First-principles data

One impact of a neutral 50 eV Ar atom on clean Mo(110) surface (polar angle of incidence 55°, impact parameters of 1.28 Å and 1.59 Å with respect to two first-layer Mo atoms, surface temperature 0 K) was studied in r2SCAN molecular dynamics (remark: not checked against measurements; one trajectory, not a mean), where its final number of broken substrate bonds equals 0.00.
One impact of a neutral 50 eV Ar atom on bare TiN(100) (incident along the normal, aimed at a point 0.1 Å from the middle of the widest gap between the top atoms, on a line that passes 1.40 Å from N at the top and 1.58 Å from N at the top, slab at 0 K) was studied in r2SCAN molecular dynamics (remark: not checked against measurements; one trajectory, not a mean), where its final number of broken substrate bonds equals 0.00.
Within r2SCAN molecular dynamics, one impact of a neutral 25 eV H atom on bare α-quartz SiO2(0001), siloxane-reconstructed (incident along the normal, aimed at a point 0.1 Å from the highest Si atom, on a line that passes 1.57 Å from O at the top and 1.51 Å from O 0.1 Å below the top, slab at 0 K) (remark: not checked against measurements; the pseudopotentials make the closest collision's repulsion too low; one trajectory, not a mean) is found to have a final number of broken substrate bonds of 0.00.
One impact of a neutral 15 eV Ar atom on GaN(0001) with 0.75 ML Cl (three per four top-layer Ga atoms) (polar angle 0°, aim 0.1 Å from highest Ga, trajectory clearing an Cl at 1.8 Å above the top by 1.78 Å and an Cl at 1.8 Å above the top by 1.85 Å, T_slab = 0 K) was studied in r2SCAN molecular dynamics (remark: not checked against measurements; one trajectory, not a mean), where its number of lost slab bonds between the atoms that remain, after relaxing equals 6 and its newly formed bond count in the slab among the atoms that remain, after relaxation equals 3.
One impact of a neutral 25 eV Ar atom on hydroxylated monoclinic HfO2 (-111) with terminal and bridging OH densities of 2.3 and 2.3 nm⁻², after substitution of F for OH at 4.6 nm⁻² (normal incidence aimed 1.81 Å from one O and 0.91 Å from another, these lying 0.2 Å and 1.0 Å below the top respectively, slab at 0 K) was studied in r2SCAN molecular dynamics (remark: not checked against measurements; one trajectory, not a mean), where its number of lost slab bonds between the atoms that remain, after relaxing equals 0.00.
One impact of a neutral 25 eV Ne atom on (100)-oriented Si0.5Ge0.5 (2×1 surface reconstruction, termination of 1 Cl/dimer atom) (at normal incidence onto a 0 K slab, aimed 0.1 Å from the highest Si, flight line 0.64 Å from Cl (height 1.9 Å above the top) and 0.10 Å from Si (at the top)) was studied in r2SCAN molecular dynamics (remark: not checked against measurements; one trajectory, not a mean), where its number of lost slab bonds between the atoms that remain, after relaxing equals 3 and its newly formed bond count in the slab among the atoms that remain, after relaxation equals 2.
Within r2SCAN molecular dynamics, one impact of a neutral 15 eV Ar atom on amorphous Al2O3 bearing F, in a rearranged configuration (normal incidence, aimed at a point 0.1 Å from the middle of the widest gap between the top atoms, trajectory passing 0.39 Å from Al 1.4 Å below the top and 1.55 Å from O 0.9 Å below the top, slab at 0 K) (remark: not checked against measurements; one trajectory, not a mean; a learned potential made the glass) is found to have a final number of broken substrate bonds of 0.00.
Within r2SCAN molecular dynamics, one impact of a neutral 25 eV He atom on Si(100)-(2×1) with Cl-saturated dimers (1 Cl on each dimer Si) (at normal incidence onto a 0 K slab, aimed 0.1 Å from the highest Si, flight line 0.75 Å from Cl (height 1.9 Å above the top) and 0.10 Å from Si (at the top)) (remark: not checked against measurements; one trajectory, not a mean) is found to have a number of lost slab bonds between the atoms that remain, after relaxing of 2 and a newly formed bond count in the slab among the atoms that remain, after relaxation of 0.00.
Within r2SCAN molecular dynamics, one impact of a neutral 50 eV Ar atom on monolayer of MoS2 (incident at 55° from the normal, on a line that passes 1.18 Å from S at the top and 1.53 Å from S at the top, slab at 0 K) (remark: not checked against measurements; a longer run might end differently; one trajectory, not a mean) is found to have a final number of broken substrate bonds of 0.00.
Within RPBE molecular dynamics, one impact of a neutral 25 eV O atom on clean W(110) surface (incidence along the surface normal, lateral distance 0.87 Å to an W atom at the top and 0.84 Å to an W atom 2.1 Å below the top, slab temperature 0 K) (remark: not checked against measurements; one trajectory, not a mean) is found to have a final number of broken substrate bonds of 0.00.
One impact of a neutral 5 eV H atom on MgO(100) surface without adsorbates (incident along the normal, aimed at a point 0.1 Å from the highest Mg atom, on a line that passes 0.10 Å from Mg at the top and 0.09 Å from O 2.1 Å below the top, slab at 0 K) was studied in r2SCAN molecular dynamics (remark: not checked against measurements; one trajectory, not a mean), where its final number of broken substrate bonds equals 0.00.